- ScGeSbTe4 in R3m, no. 160, +1.5% biaxial strain in the (0001) plane: HSE06 theoretical smallest valence-to-conduction band gap at the same k-point 0.437 eV
- ZnBr3 in C2, on the lattice of CdBr3: HSE12 (remark: doubtful: it relaxed to a cell whose proportions differ from the given one's by over 8%) theoretical smallest valence-to-conduction band gap at the same k-point 4.056 eV
- Mg2ZrO4 in Imma, no. 74: TASK theoretical smallest valence-to-conduction band gap at the same k-point 5.115 eV
- LiAgAl2Se4 in I-42m, no. 121, +1.8% shear strain between [110] and [001]: DD-RSH-CAM theoretical smallest valence-to-conduction band gap at the same k-point 3.152 eV
- Ga3B2P5 in Imm2, no. 44: revPBE0 theoretical smallest valence-to-conduction band gap at the same k-point 2.374 eV
- LiCuSe in F-43m, no. 216, on the lattice of LiCuS: HSE06 theoretical smallest valence-to-conduction band gap at the same k-point 2.200 eV
- Sr6ZrSe8 in Fm-3m: revTPSS theoretical smallest valence-to-conduction band gap at the same k-point 1.993 eV
- C40 CrSi2, -1.5% biaxial strain in the (0001) plane: SCAN theoretical smallest valence-to-conduction band gap at the same k-point 0.912 eV [experiment: unstrained CrSi2 (P6222): smallest direct gap = 0.67 eV (optical absorption)]